We ran HSE06 on a neutral copper vacancy (VCu) in ZrCu2Zn (Fm-3m) (cell size N_atoms = 32) and found that its density of states within about 0.4 eV of the Fermi level is 0.341 states/eV per atom.
We ran LDA on lithium incorporated on the copper sublattice (LiCu) in UCuAs2 (P4/nmm) (1 out of 8) and found that its density of states within about 0.4 eV of the Fermi level is 1.639 states/eV per atom, its spin polarisation near the Fermi level is 73.60 %, its net spin moment of the cell is 17.19 μB and its largest spin moment on one atom is 1.872 μB.
We ran HSE06 on aluminum incorporated on the boron sublattice (AlB) in AlB2-type niobium diboride (dopant: Al, 12.5%) and found that its density of states within about 0.4 eV of the Fermi level is 0.284 states/eV per atom.
We ran HSE06 on RuRhAl2 (Fm-3m) (remark: doubtful) and found that its density of states within about 0.4 eV of the Fermi level is 0.244 states/eV per atom.